AuAg3Y4 (space group P4/mmm, no. 123) by DFT (r2SCAN) → real dielectric function ε1(633 nm) -3.9, imaginary permittivity ε″ at 633 nm 5.9
La5Ru2Au (space group I4/mcm) by DFT (r2SCAN) → real dielectric function ε1(633 nm) -7.3, imaginary permittivity ε″ at 633 nm 23
Ni2MgP (space group Cmcm, no. 63) by DFT (r2SCAN) → real dielectric function ε1(633 nm) 0.57, imaginary permittivity ε″ at 633 nm 17
La2Pt3Ga (space group Fmmm) by DFT (r2SCAN) → real dielectric function ε1(633 nm) -0.45, imaginary permittivity ε″ at 633 nm 13
Sn4Cu4Tm3 (space group C2/m, no. 12) by DFT (r2SCAN) → real dielectric function ε1(633 nm) 7.1, imaginary permittivity ε″ at 633 nm 19
Co2ScAs2 (space group P4/nmm, no. 129) by DFT (r2SCAN) → real dielectric function ε1(633 nm) 6.7, imaginary permittivity ε″ at 633 nm 19
NiKAs (space group C2/m, no. 12) by r²SCAN+rVV10 → real dielectric function ε1(633 nm) 0.26, imaginary permittivity ε″ at 633 nm 2.9
PdRhTi2 (space group P4/mmm, no. 123) by DFT (r2SCAN) → real dielectric function ε1(633 nm) -3.7, imaginary permittivity ε″ at 633 nm 18